Computed values

Q: What does GGA-PBEsol give for Hf4ZnAlC2 (P-6m2)?
A: The bulk modulus K is 138 GPa.

Task: estimate the rVV10 result for monoclinic ThCaI<sub>2</sub>Br<sub>4</sub> (C2).
Answer: bulk modulus K 17 GPa

Task: estimate the GGA-PBEsol result for VPd2Cu (P4/mmm).
Answer: bulk modulus K 200 GPa

Q: What does GGA-PBEsol give for cubic SnGe<sub>5</sub>N<sub>8</sub> (F-43m)?
A: The bulk modulus K is 219 GPa.

Q: What does GGA-PBEsol give for trigonal Cu<sub>2</sub>CaBaP<sub>2</sub> (P-3m1)?
A: The bulk modulus K is 74 GPa.

Task: estimate the SevenNet-l3i5+D3(BJ) (machine-learned potential) result for CsRb2KS2 (P-4m2, No. 115).
Answer: bulk modulus K 17 GPa

Q: What does GGA-PBEsol give for BaCaSe2 (P4/mmm)?
A: The bulk modulus K is 45 GPa.

Q: What does PET-OMAD-S (machine-learned potential) give for tetragonal Zn<sub>2</sub>PdRh (P4/mmm)?
A: The bulk modulus K is 167 GPa.

Task: estimate the DFT-LDA result for cubic AlYLaMg (F-43m).
Answer: bulk modulus K 54 GPa

Task: estimate the SevenNet-l3i5 (machine-learned potential) result for rhombohedral Al<sub>2</sub>LuYO<sub>6</sub> (R-3).
Answer: bulk modulus K 143 GPa

Task: estimate the EAM (force field) result for Ta2FeCoCu4 (Cmmm).
Answer: bulk modulus K 158 GPa

Q: What does HSE give for monoclinic ZnHgCdBeS<sub>4</sub> (Pm)?
A: The bulk modulus K is 70 GPa.